{"formula": "ZrPtSn", "sg": "F-43m", "xc": "r2SCAN", "Bader charge of Pt [e]": -1.92}
{"formula": "half-Heusler HfPtPb", "xc": "r2SCAN", "Bader charge of Pt [e]": -1.77}